First-principles data

- Al3GeMnSiY3 (P-6), ↑↓↑↓ spin stacking of (10-11) planes: PBEsol N(E) within ~0.4 eV of E_F 0.471 states/eV per atom, highest spin magnetic moment among all atomic sites 2.397 μ_B, energy difference ΔE with respect to the ferromagnetically initialised state -43.11 meV per Mn atom
- Ge3La4Se3Y2 (C2/m): HSE06 N(E) within ~0.4 eV of E_F 0.217 states/eV per atom
- InNiSe8Ti4 (F-43m), lattice fixed to that of InCr4NiSe8: PBEsol N(E) within ~0.4 eV of E_F 0.613 states/eV per atom, near-E_F spin polarization 23.72 %, VRH shear modulus G 27.50 GPa, E_VRH 75.75 GPa, elastic stiffness c11 130.7 GPa, elastic stiffness c12 89.14 GPa
- RuSe3Yb (Pnma): PBEsol (remark: doubtful: the cells may be in different spin or electronic states, so their differences needn't come from the stated change) N(E) within ~0.4 eV of E_F 2.071 states/eV per atom
- CuFe2Ru9 (P4/mmm): rMS-RPBEl N(E) within ~0.4 eV of E_F 1.105 states/eV per atom, near-E_F spin polarization -0.08 %, highest spin magnetic moment among all atomic sites 2.240 μ_B
- ordered Ta0.5Nb0.5Co2 (P63mc), NM calculation: PBEsol (remark: doubtful) N(E) within ~0.4 eV of E_F 1.463 states/eV per atom
- Al3Hf2Ru (P63/mmc), +3.6% strain applied along the [11-20] axis: HSE06 N(E) within ~0.4 eV of E_F 0.529 states/eV per atom, E_strain 12.33 meV atom⁻¹, σ (uniaxial, tension positive) 6.761 GPa
- AgCuGeHgS4 (Ama2): PBEsol N(E) within ~0.4 eV of E_F 0.361 states/eV per atom